Simulation summary

With optB86b-vdW, we obtain for FeOsLi₂N₆ in R3̄ (8 GPa) a net moment of 0.0 μB per atom. Calculations on Al₂Ga₅InN₈ in I4̄m2 (biaxially strained by +1% in the (001) plane) with GFN1-xTB (tight binding) yield a volume of 13 Å³ per atom. With PET-OMat-S (machine-learned potential), we obtain for VTi₃O₈ in P4̄m2 a shear modulus (Hill average) of 28.25 GPa, a Young's modulus (Hill average) of 80.39 GPa, an elastic constant C11 of 233.6 GPa, an elastic constant C12 of 222.9 GPa, an elastic constant C13 of 131.4 GPa and an elastic constant C33 of 187.4 GPa. Calculations on ZrN in P6₃/mmc (ε_biax = +1.6% in the (0001) plane, all other strains zero) with DFT (PBEsol) yield a density of states within about 0.2 eV of the Fermi level of 0.263 states/eV per atom, an energy relative to the unstrained cell of 11.60 meV/atom and a mean in-plane stress, positive in tension of 9.857 GPa.